TaSiC₂ (P3m1) | PET-OMat-S (machine-learned potential) | shear modulus (VRH average) 81.00 GPa | Hill-averaged Young's modulus 212.6 GPa | stiffness matrix element C11 336.1 GPa | stiffness matrix element C12 108.3 GPa | stiffness matrix element C13 103.8 GPa | stiffness matrix element C33 401.2 GPa
cubic CsHgCl₃ | RPBE (remark: doubtful) | shear modulus (VRH average) 13.15 GPa | Hill-averaged Young's modulus 35.04 GPa | stiffness matrix element C11 58.36 GPa | stiffness matrix element C12 23.12 GPa | stiffness matrix element C44 10.79 GPa | Poisson's ratio (Voigt–Reuss–Hill average) 0.333
IrCoGe2 (P21) | PET-OMat-S (machine-learned potential) | shear modulus (VRH average) 36.74 GPa | Hill-averaged Young's modulus 99.56 GPa | Poisson's ratio (Voigt–Reuss–Hill average) 0.355 | polycrystalline P-wave velocity 3.748 km s⁻¹ | polycrystalline transverse sound velocity 1.778 km s⁻¹ | Debye temperature from elastic constants 246.2 K
ordered Zn₀.₅Cd₀.₅Ga₂O₄ (F4̄3m) | DFT (PBEsol) | shear modulus (VRH average) 64.48 GPa | Hill-averaged Young's modulus 172.7 GPa | highest phonon frequency at q = 0 for the cell used in the calculation 737.3 1/cm | mixing enthalpy with respect to Fd3̄m CdGa₂O₄ and Fd3̄m ZnGa₂O₄ 14.21 meV atom⁻¹ | Poisson's ratio (Voigt–Reuss–Hill average) 0.339 | polycrystalline P-wave velocity 6.471 km s⁻¹
α-germanium | PET-OMat-S (machine-learned potential) | shear modulus (VRH average) 41.93 GPa | Hill-averaged Young's modulus 100.5 GPa | stiffness matrix element C11 95.93 GPa | stiffness matrix element C12 35.32 GPa | stiffness matrix element C44 52.11 GPa | Poisson's ratio (Voigt–Reuss–Hill average) 0.198; vs experiment: shear modulus 54.5 GPa (isotropic aggregate from single-crystal elastic data), Young's modulus 141 GPa (orientation average), C11 131.5 GPa (298 K), C12 47.9 GPa (single crystal, 293 K, ultrasonic), C44 67.7 GPa (diamond structure, 298 K), Poisson's ratio 0.278 (cubic)
RbNa3F4 (Pm-3m) | DFT (PBEsol) | shear modulus (VRH average) 21.75 GPa | Hill-averaged Young's modulus 55.05 GPa | highest phonon frequency at q = 0 for the cell used in the calculation 352.9 1/cm | Poisson's ratio (Voigt–Reuss–Hill average) 0.265 | polycrystalline P-wave velocity 4.762 km s⁻¹ | polycrystalline transverse sound velocity 2.692 km s⁻¹
yttrium sesquioxide (Y₂O₃) (Pbcn) | DFT (PBEsol) | shear modulus (VRH average) 69.60 GPa | Hill-averaged Young's modulus 181.9 GPa; vs experiment: Y2O3 (Ia-3): shear modulus 67 GPa; Y2O3 (cubic, Ia-3): Young's modulus 165 GPa (ceramic)
InGa3Sb4 (P-43m) | DFT (PBEsol) (remark: doubtful: the k-mesh, or the interpolation on it, may be too coarse) | shear modulus (VRH average) 16.75 GPa | Hill-averaged Young's modulus 45.10 GPa | Poisson's ratio (Voigt–Reuss–Hill average) 0.347 | Vickers hardness (empirical model) 2.529 GPa | polycrystalline P-wave velocity 3.569 km s⁻¹ | polycrystalline transverse sound velocity 1.730 km s⁻¹
ordered Al₀.₂₅Ga₀.₇₅Te₀.₅Se₀.₂₅S₀.₂₅ (P3m1) | PET-OMAD-S+D3(BJ) (machine-learned potential) | shear modulus (VRH average) 20.02 GPa | Hill-averaged Young's modulus 50.66 GPa | stiffness matrix element C11 83.95 GPa | stiffness matrix element C12 24.95 GPa | stiffness matrix element C13 15.11 GPa | stiffness matrix element C33 55.15 GPa
ordered PbTe₀.₇₅S₀.₂₅ (Pm3̄m) | DFT (PBE) | shear modulus (VRH average) 24.43 GPa | Hill-averaged Young's modulus 61.17 GPa | Poisson's ratio (Voigt–Reuss–Hill average) 0.252 | polycrystalline P-wave velocity 3.097 km s⁻¹ | polycrystalline transverse sound velocity 1.783 km s⁻¹ | Debye temperature from elastic constants 182.7 K
Al₃PAs₂ (Cm) | PET-OMAD-S (machine-learned potential) | shear modulus (VRH average) 37.45 GPa | Hill-averaged Young's modulus 95.78 GPa | Poisson's ratio (Voigt–Reuss–Hill average) 0.279 | Vickers hardness (empirical model) 5.654 GPa | polycrystalline P-wave velocity 6.095 km s⁻¹ | polycrystalline transverse sound velocity 3.375 km s⁻¹
ordered Ge₀.₂₅Sn₀.₅Si₀.₂₅O₂ (Pmmm) | rigid-ion Morse (force field) | shear modulus (VRH average) 122.3 GPa | Hill-averaged Young's modulus 316.0 GPa | highest phonon frequency at q = 0 for the cell used in the calculation 937.1 1/cm | mixing enthalpy with respect to Pmmm GeSi₃O₈ and Pmmm GeSn₃O₈ 28.24 meV atom⁻¹
Y₂CoAgSb₂ (R3m) | DFT (PBEsol) | shear modulus (VRH average) 48.20 GPa | Hill-averaged Young's modulus 123.0 GPa | stiffness matrix element C11 152.4 GPa | stiffness matrix element C12 64.42 GPa
CoPdSi2 (P21) | PET-OMat-S (machine-learned potential) | shear modulus (VRH average) 53.18 GPa | Hill-averaged Young's modulus 145.4 GPa
NbRu₂Al (P4/mmm) | PET-MAD-S 1.6 (machine-learned potential) | shear modulus (VRH average) 112.2 GPa | Hill-averaged Young's modulus 285.2 GPa | stiffness matrix element C11 387.5 GPa | stiffness matrix element C12 135.9 GPa | stiffness matrix element C13 103.6 GPa | stiffness matrix element C33 401.1 GPa
WIr₃O₈ (R3̄) | SevenNet-0 (machine-learned potential) | shear modulus (VRH average) 72.34 GPa | Hill-averaged Young's modulus 198.8 GPa | stiffness matrix element C11 353.1 GPa | stiffness matrix element C12 191.8 GPa | stiffness matrix element C13 236.6 GPa | stiffness matrix element C33 329.4 GPa